Calculated properties

LDA on rescaled PBEsol geometries predicts that the ledge along [-12-10] characteristic of vicinal planes tilted towards (0001) from the (10-11) face of cobalt metal in P6_3/mmc (unreconstructed, terrace ending in a close pair of planes, one layer high, from the vicinal (10-12) surface with terraces 5.5 Å wide, second lowest-energy edge termination in PBEsol, whose least coordinated atom is Co with 7 neighbours) (remark: such dipoles came out smaller than the few measured ones) has a dipole moment per step-edge period μ_step (positive for a work function decrease) of 0.117 D.

PBEsol gives the open step along [11-2] on the Ti-ended (111) surface of TiN in Fm-3m (unreconstructed, one layer high, from the vicinal (7 11 9) surface with terraces 13.4 Å wide, lowest-energy edge termination in PBEsol at midway chemical potentials, whose least coordinated atom is Ti with 3 neighbours, with 1 more N atom per period than the crystal and its terraces would have) (remark: such dipoles came out smaller than the few measured ones) a dipole moment per step-edge period μ_step (positive for a work function decrease) of 0.885 D.